First-principles data

GGA-PBE gives tetragonal ordered Ge0.125Si0.875 [#115] (-3% equibiaxial strain in (001)) an energy difference ΔE with respect to the unstrained lattice of 20.19 meV atom⁻¹ and an average in-plane normal stress (+ tensile, − compressive) of -5.342 GPa.